DFT results

α-cristobalite SiO2(101) with 4.9 single silanols per nm², etch step (*CH2)2(*O)SiF + HF(g) → (*CH2)2SiF2 + *OH (HF breaking the Si-O back bond; CH2 in place of two of the site's O neighbours), 1.63 nm² cell
functional: transition-state theory on r²SCAN+rVV10
remark: this method missed its lab check on barriers
log10 of the rate of crossing the barrier in s⁻¹ (from the gas at 1 Torr, per free site, 250 °C): -7.8
log10 of the rate of crossing the barrier in s⁻¹ (from the gas at 1 Torr, per free site, 600 °C): -3.7
log10 of the rate constant of crossing the barrier in s⁻¹ (from the adsorbed state, 25 °C): -16.6
log10 of the rate constant of crossing the barrier in s⁻¹ (from the adsorbed state, 250 °C): -4.2
log10 of the rate constant of crossing the barrier in s⁻¹ (from the adsorbed state, 600 °C): 2.3